First-principles data

(001) Sc$_2$InN$_3$ surface in Cmcm, orthorhombic, 6.8 Å thin film | HSE | E$_{surf}$: 1.1 J/m²
auricupride (AuCu$_3$), (311) face, 4.5 Å thin film | LDA | E$_{surf}$: 2.2 J/m²